Computed values

tetragonal AgSn4Se5 [I4/m] | r2SCAN+rVV10 | plasma frequency: 3.29 eV | rms Fermi velocity: 6.16 ×10⁵ m/s | resistivity times mean free path: 29.3 ×10⁻¹⁶ Ω m² | lowest plasma frequency: 2.74 eV | highest plasma frequency: 4.17 eV | resistivity times mean free path along best axis: 18.2 ×10⁻¹⁶ Ω m²
LaPdAuAl2 [P4/nmm] | DFT-r2SCAN | plasma frequency: 4.28 eV | rms Fermi velocity: 5.08 ×10⁵ m/s | resistivity times mean free path: 14.4 ×10⁻¹⁶ Ω m² | lowest plasma frequency: 2.67 eV | highest plasma frequency: 4.89 eV | resistivity times mean free path along best axis: 10.9 ×10⁻¹⁶ Ω m²
tetragonal ZrNbAs [I4/mmm] | DFT-r2SCAN | plasma frequency: 4.21 eV | rms Fermi velocity: 5.05 ×10⁵ m/s | resistivity times mean free path: 14.7 ×10⁻¹⁶ Ω m² | lowest plasma frequency: 3.58 eV | highest plasma frequency: 4.49 eV | resistivity times mean free path along best axis: 13.4 ×10⁻¹⁶ Ω m²
MgAgIn14 [P4/mmm] | DFT-r2SCAN | plasma frequency: 7.40 eV | rms Fermi velocity: 12.1 ×10⁵ m/s | resistivity times mean free path: 11.5 ×10⁻¹⁶ Ω m² | lowest plasma frequency: 6.89 eV | highest plasma frequency: 7.65 eV | resistivity times mean free path along best axis: 11.0 ×10⁻¹⁶ Ω m²
tetragonal V12MoRu3 [P4/mmm] | DFT-r2SCAN | plasma frequency: 5.22 eV | rms Fermi velocity: 4.65 ×10⁵ m/s | resistivity times mean free path: 9.41 ×10⁻¹⁶ Ω m² | lowest plasma frequency: 4.67 eV | highest plasma frequency: 5.47 eV | resistivity times mean free path along best axis: 8.52 ×10⁻¹⁶ Ω m²
tetragonal LiLa2Ni4Si3 [P-4m2] | DFT-r2SCAN | plasma frequency: 3.58 eV | rms Fermi velocity: 3.22 ×10⁵ m/s | resistivity times mean free path: 14.2 ×10⁻¹⁶ Ω m² | lowest plasma frequency: 2.51 eV | highest plasma frequency: 4.00 eV | resistivity times mean free path along best axis: 11.7 ×10⁻¹⁶ Ω m²
orthorhombic Y3P2Se [Immm] | DFT-r2SCAN | plasma frequency: 4.24 eV | rms Fermi velocity: 7.93 ×10⁵ m/s | resistivity times mean free path: 22.2 ×10⁻¹⁶ Ω m² | lowest plasma frequency: 4.04 eV | highest plasma frequency: 4.46 eV | resistivity times mean free path along best axis: 20.8 ×10⁻¹⁶ Ω m²
Y3Zn2Ge4 [C2/m] | DFT-r2SCAN | plasma frequency: 2.87 eV | rms Fermi velocity: 4.13 ×10⁵ m/s | resistivity times mean free path: 27.5 ×10⁻¹⁶ Ω m² | lowest plasma frequency: 2.15 eV | highest plasma frequency: 3.28 eV | resistivity times mean free path along best axis: 20.9 ×10⁻¹⁶ Ω m²
monoclinic La2Cu2P3 [C2/m] | DFT-r2SCAN | plasma frequency: 0.37 eV | rms Fermi velocity: 2.11 ×10⁵ m/s | resistivity times mean free path: 838 ×10⁻¹⁶ Ω m² | lowest plasma frequency: 0.25 eV | highest plasma frequency: 0.45 eV | resistivity times mean free path along best axis: 561 ×10⁻¹⁶ Ω m²
tetragonal Ba2Zn3GaAl4 [P-4m2] | DFT-r2SCAN | plasma frequency: 4.61 eV | rms Fermi velocity: 7.02 ×10⁵ m/s | resistivity times mean free path: 17.3 ×10⁻¹⁶ Ω m² | lowest plasma frequency: 3.32 eV | highest plasma frequency: 5.14 eV | resistivity times mean free path along best axis: 13.8 ×10⁻¹⁶ Ω m²
monoclinic Pd3Au2 [P21/m] | DFT-r2SCAN | plasma frequency: 3.68 eV | rms Fermi velocity: 2.69 ×10⁵ m/s | resistivity times mean free path: 13.6 ×10⁻¹⁶ Ω m² | lowest plasma frequency: 3.38 eV | highest plasma frequency: 4.09 eV | resistivity times mean free path along best axis: 12.5 ×10⁻¹⁶ Ω m²
orthorhombic Y5ScAl6 [Immm] | DFT-r2SCAN | plasma frequency: 3.30 eV | rms Fermi velocity: 5.23 ×10⁵ m/s | resistivity times mean free path: 26.1 ×10⁻¹⁶ Ω m² | lowest plasma frequency: 3.19 eV | highest plasma frequency: 3.36 eV | resistivity times mean free path along best axis: 25.3 ×10⁻¹⁶ Ω m²